DFT results

With r2SCAN on r2SCAN+rVV10 geometries, we obtain for a surface Si atom (bonded to F and 2 Si, and to C of the adsorbate; 1.4 Å below the adsorbate-free surface's top heavy atom) beside reacted CO2 (inserted into a surface Si-Si bond) on F/Si(100)-(2×1) (1 ML, one F per dimer atom) (coverage 0.85 per nm²) (remark: other products may be lower) a ground-state partial charge on Si from Bader analysis of 1.46 e and a Bader charge of Si with the core hole (hole charge included) of 0.44 e.